{"compound": "TlNbOBr₄", "space_group": "#75", "method": "DFT (r2SCAN)", "energy of formation [eV/atom]": -1.40}
{"compound": "BaMg₄SnSb₂", "space_group": "#166", "method": "vdW-DF-cx", "density [g/cm³]": 4.19, "energy above competing phases [meV/atom]": -1}
{"compound": "Y₂Co₁₂Ni₅", "space_group": "#8", "method": "DFT (PBEsol)", "density [g/cm³]": 8.51, "states at Fermi level [per eV per atom]": 0.98}
{"compound": "K3GdF6", "space_group": "P21/c", "method": "r2SCAN+rVV10", "energy of formation [eV/atom]": -3.55}
{"compound": "Eu2YbAs2", "space_group": "R-3", "method": "DFT (r2SCAN)", "density [g/cm³]": 7.44, "energy above competing phases [meV/atom]": 41, "cohesive energy [eV/atom]": 3.79, "states at Fermi level [per eV per atom]": 1.10}
{"compound": "dolomite-type SrMg(CO₃)₂", "method": "DD-r2SCANH with spin-orbit coupling", "calculated band gap [eV]": 9.71}
{"compound": "Na₇Bi₃O₁₀", "space_group": "#12", "method": "r2SCAN+D3", "volume [Å³/atom]": 13.2}
{"compound": "NiFeVO₄", "space_group": "#91", "method": "r2SCAN+U", "calculated band gap [eV]": 1.14}
{"compound": "molysite (FeCl3)", "space_group": "R-3", "method": "r2SCAN+U", "density [g/cm³]": 2.73, "energy above competing phases [meV/atom]": -82, "lab value": "density = 2.898 g/cm³ (298 K)"}
{"compound": "RbLuTe2", "space_group": "P63/mmc", "method": "DFT (r2SCAN)", "net moment [μB/atom]": 0.00}
{"compound": "MgMnTe₂", "space_group": "#115", "method": "r2SCAN+rVV10", "volume [Å³/atom]": 32.1}
{"compound": "LiBaI2Br", "space_group": "Cmcm", "method": "DFT (r2SCAN)", "density [g/cm³]": 4.56, "energy above competing phases [meV/atom]": 41, "cohesive energy [eV/atom]": 3.42}
{"compound": "Gd2CuSi", "space_group": "Fm-3m", "method": "DFT (PBE)", "net moment [μB/atom]": 3.69}
{"compound": "Ni₃CuAs₂Se₂", "space_group": "#164", "method": "DFT (r2SCAN)", "energy of formation [eV/atom]": -0.25}
{"compound": "HoScO2Br2", "space_group": "P4mm", "method": "r2SCAN+rVV10", "density [g/cm³]": 5.90}
{"compound": "LiCo2Se2", "space_group": "I4/mmm", "method": "DFT (r2SCAN)", "density [g/cm³]": 5.22, "energy above competing phases [meV/atom]": 182, "cohesive energy [eV/atom]": 3.65, "states at Fermi level [per eV per atom]": 0.38}